Computed values

Crystal  Symmetry  Theory  Result
Ir-In-Sn compound IrInSn₂  Cmcm  r²SCAN  partial DOS of Ir 5d states at EF per eV and Ir atom 0.45; partial DOS of In 5s states at EF per eV and In atom 0.10; partial DOS of In 5p states at EF per eV and In atom 0.13; partial DOS of Sn 5s states at EF per eV and Sn atom 0.14; partial DOS of Sn 5p states at EF per eV and Sn atom 0.094
Y-Ag-Al compound Y₃Ag₅Al₆  Immm  r²SCAN  partial DOS of Y 4d states at EF per eV and Y atom 0.81; partial DOS of Ag 4d states at EF per eV and Ag atom 0.069; partial DOS of Al 3p states at EF per eV and Al atom 0.32
F5 O7 V4  C2  r²SCAN+U  partial DOS of V 3d states at EF per eV and V atom 0.68; partial DOS of O 2p states at EF per eV and O atom 0.062; partial DOS of F 2p states at EF per eV and F atom 0.043
Ti-Pd-Zn compound Ti₃Pd₂Zn  Pmmm  r²SCAN  partial DOS of Ti 3d states at EF per eV and Ti atom 1.03; partial DOS of Pd 4d states at EF per eV and Pd atom 0.24; partial DOS of Zn 3d states at EF per eV and Zn atom 0.018
strontium rhodium antimonide (Sr₂RhSb₂)  C2/m  r²SCAN+rVV10  partial DOS of Sr 4d states at EF per eV and Sr atom 0.39; partial DOS of Rh 4d states at EF per eV and Rh atom 0.91; partial DOS of Sb 5s states at EF per eV and Sb atom 0.028; partial DOS of Sb 5p states at EF per eV and Sb atom 0.56
hafnium titanium carbide (HfTi₅C₆)  C2/m  r²SCAN  partial DOS of Hf 5d states at EF per eV and Hf atom 0.079; partial DOS of Ti 3d states at EF per eV and Ti atom 0.12; partial DOS of C 2p states at EF per eV and C atom 0.13
Zr3Al  Pm-3n  r²SCAN  partial DOS of Zr 4d states at EF per eV and Zr atom 1.01; partial DOS of Al 3p states at EF per eV and Al atom 0.28
iridium platinum phosphide (IrPtP)  P2₁/c  r²SCAN  partial DOS of Ir 5d states at EF per eV and Ir atom 0.32; partial DOS of Pt 5d states at EF per eV and Pt atom 0.19; partial DOS of P 3p states at EF per eV and P atom 0.13
chromium phosphide (Cr₁₂P₇)  P6̄  r²SCAN  partial DOS of Cr 3d states at EF per eV and Cr atom 0.60; partial DOS of P 3p states at EF per eV and P atom 0.11
Pt5AgZn6  Cmmm  r²SCAN  partial DOS of Pt 5d states at EF per eV and Pt atom 0.16; partial DOS of Ag 4d states at EF per eV and Ag atom 0.047; partial DOS of Zn 3d states at EF per eV and Zn atom 0.007
magnesium cobalt tin boride (Mg₂Co₅SnB₂)  P4/mbm  r²SCAN  partial DOS of Co 3d states at EF per eV and Co atom 0.41; partial DOS of Sn 5s states at EF per eV and Sn atom 0.015; partial DOS of Sn 5p states at EF per eV and Sn atom 0.13; partial DOS of B 2p states at EF per eV and B atom 0.12
Li2V6O15  C2/m  r²SCAN+U  partial DOS of V 3d states at EF per eV and V atom 0.36; partial DOS of O 2p states at EF per eV and O atom 0.042
manganese vanadium selenide (Mn₂VSe₄)  C2/m  r²SCAN  partial DOS of Mn 3d states at EF per eV and Mn atom 0.20; partial DOS of V 3d states at EF per eV and V atom 0.88; partial DOS of Se 4p states at EF per eV and Se atom 0.35
palladium lead sulfide (Pd₃Pb₂S₂)  R3̄m  r²SCAN  partial DOS of Pd 4d states at EF per eV and Pd atom 0.27; partial DOS of Pb 6s states at EF per eV and Pb atom 0.043; partial DOS of Pb 6p states at EF per eV and Pb atom 0.12; partial DOS of S 3p states at EF per eV and S atom 0.24
La-Mg-Zn compound La₂MgZn  P4/mmm  r²SCAN  partial DOS of La 5d states at EF per eV and La atom 1.23; partial DOS of La 4f states at EF per eV and La atom 0.11; partial DOS of Zn 3d states at EF per eV and Zn atom 0.016
erbium nickel silicide (ErNi₅Si₃)  Pnma  r²SCAN  partial DOS of Er 5d states at EF per eV and Er atom 0.51; partial DOS of Ni 3d states at EF per eV and Ni atom 0.43; partial DOS of Si 3p states at EF per eV and Si atom 0.29
Zr2Ni2Zn  Immm  r²SCAN  partial DOS of Zr 4d states at EF per eV and Zr atom 1.14; partial DOS of Ni 3d states at EF per eV and Ni atom 0.59; partial DOS of Zn 3d states at EF per eV and Zn atom 0.014
MgPt9In2  P4/mmm  r²SCAN  partial DOS of Pt 5d states at EF per eV and Pt atom 0.85; partial DOS of In 5s states at EF per eV and In atom 0.16; partial DOS of In 5p states at EF per eV and In atom 0.11
Sr3Ni2Zn9  Immm  r²SCAN  partial DOS of Sr 4d states at EF per eV and Sr atom 0.70; partial DOS of Ni 3d states at EF per eV and Ni atom 0.62; partial DOS of Zn 3d states at EF per eV and Zn atom 0.008
MoNi4Ru  C2/m  r²SCAN  partial DOS of Mo 4d states at EF per eV and Mo atom 0.95; partial DOS of Ni 3d states at EF per eV and Ni atom 0.78; partial DOS of Ru 4d states at EF per eV and Ru atom 1.48
Mn-Pd-Au compound Mn₄Pd₅Au  C2/m  r²SCAN  partial DOS of Mn 3d states at EF per eV and Mn atom 0.10; partial DOS of Pd 4d states at EF per eV and Pd atom 0.085; partial DOS of Au 5d states at EF per eV and Au atom 0.033
LaPd6Au6  Immm  r²SCAN  partial DOS of La 5d states at EF per eV and La atom 0.29; partial DOS of La 4f states at EF per eV and La atom 0.057; partial DOS of Pd 4d states at EF per eV and Pd atom 0.52; partial DOS of Au 5d states at EF per eV and Au atom 0.098
B2 C1 La1 Ni1 Rh1  I4̄m2  r²SCAN  partial DOS of La 5d states at EF per eV and La atom 0.25; partial DOS of La 4f states at EF per eV and La atom 0.037; partial DOS of Ni 3d states at EF per eV and Ni atom 0.19; partial DOS of Rh 4d states at EF per eV and Rh atom 0.20; partial DOS of B 2p states at EF per eV and B atom 0.083; partial DOS of C 2p states at EF per eV and C atom 0.086
Cu-Au-Zn compound CuAu₂Zn  I4̄m2  r²SCAN  partial DOS of Cu 3d states at EF per eV and Cu atom 0.11; partial DOS of Au 5d states at EF per eV and Au atom 0.068; partial DOS of Zn 3d states at EF per eV and Zn atom 0.006